* HF/GeO$_2$(110) (rutile, 5.6 molecules nm⁻² adsorbed on the clean surface), periodic surface cell, 1.07 nm² in area: r²SCAN+rVV10 (remark: sensitive to the slab's thickness) ⟨q$_{Bader}$⟩, added F, CN_Ge = 1 -0.74 e, r(F-Ge), average bond length for added F atoms bonded to 1 Ge 1.786 Å
* initially bare 4H-SiC(11-20), after adsorbing 18.6 Cl per nm², 1.07 nm² cell: r²SCAN+rVV10 (remark: a rebuilt layer, which a real surface needn't reach) ⟨q$_{Bader}$⟩, added Cl, CN_Si = 1 -0.76 e, r(Cl-Si), average bond length for added Cl atoms bonded to 1 Si 2.039 Å
* initially bare Rh(111), after adsorbing 8.0 F per nm², 0.75 nm² cell: r²SCAN+rVV10 (remark: r2SCAN+rVV10's magnetism here may be an artefact) mean q$_{Bader}$ of added F (fcc hollow, bonded to 3 Rh) -0.59 e, average F-Rh bond length for added F at an fcc hollow site bonded to 3 Rh 2.244 Å
* initially bare bixbyite Y$_2$O$_3$(111) surface after replacement of 0.5 O/nm² with Br (2 Br per O replaced), periodic surface cell, 1.94 nm² in area: r²SCAN+rVV10 ⟨q$_{Bader}$⟩, added Br, CN_Y = 3 -0.77 e, r(Br-Y), average bond length for added Br atoms bonded to 3 Y 3.000 Å
* H adsorbed on clean Mo(100), coverage 2.5 nm⁻², periodic surface cell, 0.79 nm² in area: r²SCAN+rVV10 (remark: r2SCAN+rVV10's magnetism here may be an artefact) ⟨q$_{Bader}$⟩, added H, CN_Mo = 2 -0.48 e, r(H-Mo), average bond length for added H atoms bonded to 2 Mo 1.911 Å
* diamond(100)-(2×1), with one H on each dimer atom, after replacing 11.9 H per nm² by Br, periodic surface cell, 1.01 nm² in area: r²SCAN+rVV10 (remark: a rebuilt layer, which a real surface needn't reach) ⟨q$_{Bader}$⟩, added Br, CN_C = 1 -0.03 e, r(Br-C), average bond length for added Br atoms bonded to 1 C 1.933 Å
* AlN(0001) with 75% of the surface Al atoms terminated by OH and 25% by H$_2$O, after adsorption of 6.0 HCl/nm², periodic surface cell, 1.00 nm² in area: r²SCAN+rVV10 (remark: a rebuilt layer, which a real surface needn't reach; the polar slab has an unscreened field; the starting surface has a lower form) ⟨q$_{Bader}$⟩, added Cl, CN_Al = 1 -0.82 e, r(Cl-Al), average bond length for added Cl atoms bonded to 1 Al 2.202 Å
* SrO-ended tetragonal SrTiO$_3$(001) after HCl adsorption at 9.9 per nm² on the bare surface, periodic surface cell, 1.21 nm² in area: r²SCAN+rVV10 (remark: a rebuilt layer, which a real surface needn't reach) ⟨Q$_{Bader}$⟩ for added Cl bound to 3 Sr, the highest of which is more than 0.6 Å above it -0.82 e, avg. Cl-Sr bond length (added Cl bonded to 3 Sr, ≥1 of them over 0.6 Å above it) 3.027 Å
* initially bare Pd(111), after adsorbing 11.4 F per nm², 0.79 nm² cell: r²SCAN+rVV10 (remark: a rebuilt layer, which a real surface needn't reach; its electronic state is in doubt; r2SCAN+rVV10's magnetism here may be an artefact) ⟨q$_{Bader}$⟩, added F, CN_Pd = 2 -0.59 e, r(F-Pd), average bond length for added F atoms bonded to 2 Pd 2.054 Å
* originally adsorbate-free β-Si$_3$N$_4$(10-10) following uptake of 6.0 H atoms nm⁻², periodic surface cell, 1.32 nm² in area: r²SCAN+rVV10 (remark: a rebuilt layer, which a real surface needn't reach) ⟨q$_{Bader}$⟩, added H, CN_Si = 1 -0.71 e, r(H-Si), average bond length for added H atoms bonded to 1 Si 1.480 Å
* GaN(10-10) with 4.1 × 10¹⁴ OH cm⁻² replaced by F, starting from one OH per top Ga and one H per top N, periodic surface cell, 0.99 nm² in area: r²SCAN+rVV10 ⟨q$_{Bader}$⟩, added F, CN_Ga = 1 -0.75 e, r(F-Ga), average bond length for added F atoms bonded to 1 Ga 1.775 Å
* initially clean m-WO$_3$(001) after O → 2 Cl exchange at 5.5 O sites per nm², periodic surface cell, 1.08 nm² in area: r²SCAN+rVV10 (remark: a rebuilt layer, which a real surface needn't reach) ⟨q$_{Bader}$⟩, added Cl, CN_W = 1 -0.46 e, r(Cl-W), average bond length for added Cl atoms bonded to 1 W 2.290 Å
* Ge(100)-(2×1) slab with one H per dimer atom, after 1.6 HCl molecules per nm² are adsorbed, periodic surface cell, 1.28 nm² in area: r²SCAN+rVV10 (remark: a rebuilt layer, which a real surface needn't reach) ⟨q$_{Bader}$⟩, added H, CN_Ge = 1 -0.32 e, r(H-Ge), average bond length for added H atoms bonded to 1 Ge 1.537 Å
* restructured form of adsorbate-free C54-TiSi$_2$(001) after adsorbing 3.8 Br per nm², periodic surface cell, 1.57 nm² in area: r²SCAN+rVV10 (remark: a rebuilt layer, which a real surface needn't reach) ⟨q$_{Bader}$⟩, added Br, CN_Ti = 1 -0.55 e, r(Br-Ti), average bond length for added Br atoms bonded to 1 Ti 2.408 Å
* bare buckled-dimer Si(100), p(2×2) cell, following sulfur adsorption to 10.2 × 10¹⁴ cm⁻², periodic surface cell, 1.18 nm² in area: r²SCAN+rVV10 (remark: a rebuilt layer, which a real surface needn't reach) ⟨q$_{Bader}$⟩, added S, CN_Si = 2 -1.32 e, r(S-Si), average bond length for added S atoms bonded to 2 Si 2.152 Å
* Br adsorbed on clean W(110), coverage 3.5 nm⁻², periodic surface cell, 0.85 nm² in area: r²SCAN+rVV10 ⟨q$_{Bader}$⟩, added Br, CN_W = 3 -0.54 e, r(Br-W), average bond length for added Br atoms bonded to 3 W 2.694 Å
* reconstructed fluorinated wurtzite ZnO(10-10) surface bearing F, after adsorption of 4.5 HF molecules per nm², periodic surface cell, 1.34 nm² in area: r²SCAN+rVV10 (remark: a rebuilt layer, which a real surface needn't reach) ⟨Q$_{Bader}$⟩ for added F bound to 3 Zn, the highest of which is more than 0.6 Å above it -0.80 e, avg. F-Zn bond length (added F bonded to 3 Zn, ≥1 of them over 0.6 Å above it) 2.200 Å
* reconstructed α-cristobalite SiO$_2$(101) bearing NH$_2$, after adsorption of 1.2 HF/nm², periodic surface cell, 1.63 nm² in area: r²SCAN+rVV10 (remark: the surface is metastable, as it has a lower form) ⟨q$_{Bader}$⟩, added F, CN_Si = 1 -0.87 e, r(F-Si), average bond length for added F atoms bonded to 1 Si 1.586 Å